SCAN gives monoclinic zirconium titanium tungsten silicide ZrTiWSi6 (space group P2) a density of states within about 0.2 eV of the Fermi energy of 0.243 states/eV per atom.

DFT (LDA) predicts that rhombohedral CaZrBi2 intermetallic (space group R-3m) (uniaxial [1-100] strain of +2.4%) has a density of states within about 0.2 eV of the Fermi energy of 0.284 states/eV per atom and a mean Fermi velocity ⟨vF⟩ of 5.228 10⁵ m/s.

DFT (LDA) predicts that NbTi3N4 (space group Pmmm) has a density of states within about 0.2 eV of the Fermi energy of 0.407 states/eV per atom.

r2SCAN-L predicts that tetragonal Sc3Ni2Zn intermetallic (space group P4/mmm) (+2.4% equibiaxial strain in (100)) has a density of states within about 0.2 eV of the Fermi energy of 0.726 states/eV per atom, a strain energy per atom of 8.081 meV/atom and a mean in-plane stress (negative in compression) of 3.531 GPa.

HISS+SOC gives NiPtB2 (space group I-4m2) (at 4.5 GPa) a density of states within about 0.2 eV of the Fermi energy of 0.089 states/eV per atom.

DFT (r2SCAN) predicts that tetragonal RhCuGa2 intermetallic (space group I-4m2) (fixed CoCuGa2 cell) has a density of states within about 0.2 eV of the Fermi energy of 0.215 states/eV per atom and a mean Fermi velocity ⟨vF⟩ of 8.718 10⁵ m/s.

WC gives Sc3RhNi2 (space group P4/mmm) a density of states within about 0.2 eV of the Fermi energy of 0.597 states/eV per atom.

hybrid DFT (HSE06) gives orthorhombic ZrRhNiCu intermetallic (space group Pmmm) a density of states within about 0.2 eV of the Fermi energy of 0.210 states/eV per atom and a mean Fermi velocity ⟨vF⟩ of 3.920 10⁵ m/s.